DFT results

- Cs2AuSb (Cmcm): HSE calculated widest DOS gap near the Fermi level E_F 1.714 eV, calculated energy separation between the highest filled and lowest empty states 1.714 eV
- indium gallium aluminum nitride In5Ga2AlN8 (P3m1), substitutional Zn on the In site (site 1 of 5), 1 out of 20: GGA-PBEsol calculated widest DOS gap near the Fermi level E_F 0.230 eV, calculated energy separation between the highest filled and lowest empty states 0.000 eV
- scheelite-type CaSeO4: rev-vdW-DF2 calculated widest DOS gap near the Fermi level E_F 3.608 eV, calculated energy separation between the highest filled and lowest empty states 3.608 eV
- Cd5Zn3S7Te (Cm), neutral Cd monovacancy (site 2 of 3), 32-atom supercell: r²SCAN (remark: doubtful: the moment doesn't fit the electron count, so bands are partly filled on this k-mesh) calculated widest DOS gap near the Fermi level E_F 1.358 eV, calculated energy separation between the highest filled and lowest empty states 0.000 eV
- Ca2Hf2Ge2O9Cl (P1), close pair: HSE calculated widest DOS gap near the Fermi level E_F 3.939 eV, calculated energy separation between the highest filled and lowest empty states 3.939 eV
- thallium zinc chloride TlZnCl3 (C2/m), neutral Cl monovacancy (1-fold site), 30-atom supercell: HSE calculated widest DOS gap near the Fermi level E_F 2.911 eV, calculated energy separation between the highest filled and lowest empty states 1.317 eV, total spin magnetic moment of the cell 1 Bohr magnetons, largest local magnetic moment (spin contribution) 0.233 Bohr magnetons
- AgNi2GaF8 (Cmmm): r2SCAN50 calculated widest DOS gap near the Fermi level E_F 7.020 eV, calculated energy separation between the highest filled and lowest empty states 7.020 eV, largest local magnetic moment (spin contribution) 1.869 Bohr magnetons
- scandium aluminum nitride Sc4Al3N7 (Cm), neutral Sc monovacancy (site 1 of 4), 42-atom supercell: r²SCAN (remark: doubtful: the moment doesn't fit the electron count, so bands are partly filled on this k-mesh) calculated widest DOS gap near the Fermi level E_F 1.350 eV, calculated energy separation between the highest filled and lowest empty states 0.000 eV
- radium cadmium phosphide RaCd2P2 (I4/mmm), neutral P monovacancy, 25-atom supercell: HSE calculated widest DOS gap near the Fermi level E_F 1.197 eV, calculated energy separation between the highest filled and lowest empty states 0.000 eV
- CaTiGe2O7 (C2), substitutional F on the O site (site 2 of 4), 1 out of 21: DD-r2SCANH (remark: doubtful: the result may owe much to the strain of another method's geometry) calculated widest DOS gap near the Fermi level E_F 3.497 eV, calculated energy separation between the highest filled and lowest empty states 1.859 eV
- chalcopyrite CdGeP2 (I-42d), Bi substituting for P, 1 in 16: HSE calculated widest DOS gap near the Fermi level E_F 1.374 eV, calculated energy separation between the highest filled and lowest empty states 1.374 eV [measured: undoped CdGeP2 (I-42d): band gap 1.8 eV (0 K)]
- Ca3Mg2Cu2As4 (P-3m1), Ag substituting for Cu, 1 in 6: r2SCAN0 calculated widest DOS gap near the Fermi level E_F 1.769 eV, calculated energy separation between the highest filled and lowest empty states 1.769 eV